Calculated properties

Task: estimate the RPBE//rev-vdW-DF2 result for the reaction Mo(N(CH3)2)* + H* → Mo* + HN(CH3)2* on Mo/Si-terminated tetragonal MoSi2(110) (remark: this method puts whole depositions too far uphill).
Answer: reaction energy with each species adsorbed separately 0.49 eV

Q: What does r²SCAN ΔSCF on HSE06 geometries give for a Si atom (bonded to 4 Si at 2.36 to 2.63 Å; 2.1 Å from the defect's centre; 3.4 Å into the Si from the interface) at a Si vacancy (charge -1; spin moment 1 μB; 2.1 Å into the Si from the interface) in a stack of SiO2 on Si(001) under 1.5% biaxial tensile strain (remark: atoms' shifts narrowly missed their lab check; one small model of the interface; the mean of any spin-split line; atoms move off their sites; the frozen core made Si's shifts 12% too large in test molecules)?
A: The ΔBE(Si 2p) vs. the interior mean of defect-free Si is -0.87 eV.

Task: estimate the rev-vdW-DF2 result for the band of the C-H stretch of CH bonded to two C and Mo (one mode per cell) at the reacting site after the step RuCp2 → Ru(C5H5)* + C5H5* on pristine Mo(110) (1.1 nm² per periodic cell) (remark: such values missed their lab check in r2SCAN+rVV10; the product may have lower forms).
Answer: harmonic normal-mode frequency 3108 cm⁻¹

Task: estimate the r²SCAN+rVV10 result for a free-standing (100) film of 8 cation layers cut from rock salt (Fm-3m) AlN (2×2 cell, with 3 H2O taken up on each face per 32 Å² cell) (remark: the same calculation in HSE06 missed its lab check; it may have no barrier to the lower form; sensitive to the arrangement of H; only metastable; the k-mesh can miss a band edge).
Answer: depth of the bulk valence band maximum below the average of the two surface vacuum levels 5.11 eV

Q: What does ωB97M-V//ωB97X-D3(BJ) give for the gas-phase abstraction Ru(Me-amd)2(CO)2 + OH → Ru(CH3NC(CH2)NCH3)(Me-amd)(CO)2 + H2O (Me-amd: N,N'-dimethylacetamidinate) (remark: this method missed its lab check on activation energies)?
A: The ΔH‡ (298 K, doublet path, vs. separated reactants) is -1.0 kJ/mol.

Task: estimate the r²SCAN+rVV10 result for one Ar atom in glassy Na2Si2O5 (at one cell's bottleneck, in a ring of 4 Na, 3 Si and 7 O atoms, centred 0.98 Å from the nearest atom of the undisturbed glass, closest contact Ar to O 2.71 Å, at the transition state) (remark: a learned potential made the glass; bonds of the glass change).
Answer: Bader atomic charge Q(Ar) -0.03 e, maximum host-atom displacement 2.49 Å, strain energy E_strain of the host glass 1.35 eV and residual strain energy after gas removal 0.36 eV

Q: What does r²SCAN+rVV10 give for ZrO2 (polar orthorhombic Pca2₁) doped with Lu on 6.25% of the cation sublattice and charge-balanced by vacancies on 1.56% of O sites (biaxially strained (-2%) (111) film, single Zr30Lu2O63 SQS, coherent polarization reversal, O-crossing path through Pbcm (cation planes traversed))?
A: The transition-state volume per cation is 32.77 Å³ and the calculated bandgap energy (at the transition state) is 3.42 eV.

Q: What does r2SCAN meta-GGA give for a Zn atom (bonded to 4 O; 2.49 Å from the defect) at an O vacancy (charge 0; the missing O was bonded to 1 In and 2 Zn; nearest metals Zn at 1.2 Å, In at 1.8 Å, Zn at 2.5 Å, Zn at 3.3 Å and Zn at 3.3 Å) in amorphous oxide with a metal composition of In:Ga:Zn = 2:1:3 (remark: such values missed their lab check; a learned potential made the glass; the sign means little, as η is near 1)?
A: The zinc-67 quadrupolar coupling C_Q is 25.5 MHz and the EFG tensor asymmetry is 0.90.